{"compound": "cubic perovskite ScLaO3", "space_group": "Pm-3m", "method": "r²SCAN", "hole mass (harmonic mean over directions) [m_e]": 0.753}